Calculated properties

1. one Cs atom on suspended single-layer 1H-WS$_2$ containing one W vacancy, adsorbed state, 80-atom supercell of the sheet: HSE06+rVV10 on r2SCAN+rVV10 geometries HOMO level, with the atom-side vacuum level as zero -4.52 eV, LUMO level, with the atom-side vacuum level as zero -3.87 eV
2. single Re atom on suspended graphene with a one-ring pore (six C atoms removed) and N substituted at its 6 rim sites: rev-vdW-DF2 on r2SCAN+rVV10 geometries (remark: the same calculation in r2SCAN+rVV10 missed its lab check) energy relative to an adatom on the pristine sheet at its deepest site -4.47 eV
3. amorphous phase of SiO$_2$, one He atom, at the minimum-energy site of one simulation cell, centre 3.07 Å from the closest atom of the guest-free glass, closest contact He···O = 3.07 Å: r2SCAN on r2SCAN+rVV10 geometries (remark: not checked against measurements; a learned potential made the glass) incorporation energy relative to the isolated gas species (negative if bound) -0.01 eV
4. thermal-mode ALD Mo on Mo(110) (precursor: MoBr$_4$, co-reactant: O$_2$), doses: 10 Pa for 2 s then 100 Pa for 10 s, with 5 s purges: a mean-field microkinetic model on optB88-vdW//rev-vdW-DF2 (worse than guessing on published processes) (remark: this model missed its lab check; saturation is unsure, as dense layers rebuild the surface; no growth of Mo, with solid MoO2 favoured; that may be false, as this functional puts deposition too far uphill) net Mo gain per ALD cycle at a substrate temperature of 100 °C 0.00 atoms/nm², net Mo gain per ALD cycle at a substrate temperature of 200 °C 0.00 atoms/nm², net Mo gain per ALD cycle at a substrate temperature of 300 °C 0.00 atoms/nm², net Mo gain per ALD cycle at a substrate temperature of 400 °C 0.00 atoms/nm²
5. otherwise unpassivated Si(001)-2×1 surface, band of the bend of GeH bonded to three Si (2 modes per cell) at the reacting site before the step Cl* + H* → HCl(g) (at the two atoms of one dimer (Si-Cl and Ge-H)), cell area 2.4 nm²: r2SCAN+rVV10 intensity-weighted average harmonic wavenumber 557 cm⁻¹, harmonic band position after H → D exchange 396 cm⁻¹
6. ScNiP (Pnma), DFT-r2SCAN optimised structure, b$_0$ < a$_0$ < c$_0$: LAK + Boltzmann transport with a constant mean free path (remark: the same calculation in r2SCAN missed its lab check; its Fermi surface is small, so slight doping could change this greatly; the mean Hall coefficient's sign depends on the scattering that is assumed; so anisotropic that a polycrystal's value can lie far from the mean) ordinary Hall effect (OHE) coefficient in a weak a-axis magnetic field at 295 K (negative for electrons) -443 ×10⁻¹⁰ m³/C, ordinary Hall coefficient R$_0$ at 295 K in a weak field parallel to b (negative for electron-like carriers) 44.3 ×10⁻¹⁰ m³/C, 295 K low-field ordinary Hall coefficient (B along c, electrons negative, holes positive) 255 ×10⁻¹⁰ m³/C, 295 K ordinary Hall coeff. (low field, avg. over directions, − for electrons, + for holes) -47.9 ×10⁻¹⁰ m³/C
7. amorphous In-Ga-Zn oxide (In:Ga:Zn = 3:1:2), O atom (bonded to 3 In and 1 Zn; 3.97 Å from the defect) at interstitial H (charge -1; as a hydroxyl; nearest metals Zn at 2.2 Å, In at 2.4 Å, In at 2.6 Å, In at 2.7 Å and Ga at 3.0 Å): r2SCAN meta-GGA (remark: such values missed their lab check; a learned potential made the glass; metals trap two of the electrons, and in HSE06 such forms are almost never as stable as charge +1; the sign means little, as η is near 1) NQCC C_Q for ¹⁷O 1.81 MHz, quadrupole asymmetry parameter η 0.96
8. Ru (0001), bare, inhibitor layer of trimethoxy(propyl)silane (bound by Si(nPr)(OMe)3 → SiC6H15O3* + ½ H2), 1.57 nm² supercell: optB88-vdW//r2SCAN+rVV10 (remark: r2SCAN+rVV10 missed its lab check on layers' densities and losses) incremental reaction energy per molecule from 0 to 0.6 molecules per nm² -1.39 eV, incremental reaction energy per molecule from 0.6 to 1.3 molecules per nm² -1.18 eV, incremental reaction energy per molecule from 1.3 to 1.9 molecules per nm² -0.98 eV, incremental reaction energy per molecule from 1.9 to 2.5 molecules per nm² 0.70 eV
9. the gas-phase abstraction SiH3N(CH3)2 + Cl → SiH3N(CH2)(CH3) + HCl: ωB97X-D3(BJ) entropy of reaction at 298 K and 1 bar 33.5 J/(mol K), ΔZPVE from reactants to products -18.7 kJ mol⁻¹
10. aqueous cleavage of the Si-Sb bond of SiH2(OH)-SbH2 (a cluster model of antimony-doped silicon) by F⁻, 3 additional explicit H₂O, etchant at 1 mol L⁻¹, associative reaction path: DLPNO-CCSD(T)/CBS//B3LYP-D4 plus ωB97M-V/SMD solvation (remark: this method missed its lab check) ΔG(separated reactants → product complex) at 25 °C -34.5 kJ mol⁻¹
11. t-ZrO$_2$, Mo-on-Zr substitution: HSE06 hybrid DFT shortest Mo–O separation, defect charge -1 2.09 Å, Δr(Mo) from the lattice site, q = -1 0.00 Å, shortest Mo–O separation, defect charge -2 2.04 Å, Δr(Mo) from the lattice site, q = -2 0.31 Å
12. amorphous HfO$_2$ surface with an OH density of 6.7 nm⁻², reaction OH* + Hacac → acac* + H2O (Hacac = acetylacetone (enol)), A = 1.19 nm², P = 10 Pa: transition-state theory on r2SCAN+rVV10 (remark: this method missed its lab check on sticking probabilities; one patch of a glass that a learned potential made) log10 of the site-normalized net reaction rate in s⁻¹ at 150 °C, with competing channels neglected 4.4, log10 of the site-normalized net reaction rate in s⁻¹ at 250 °C, with competing channels neglected 4.4, log10 of the site-normalized net reaction rate in s⁻¹ at 350 °C, with competing channels neglected 4.3, log10 of the site-normalized net reaction rate in s⁻¹ at 450 °C, with competing channels neglected 4.3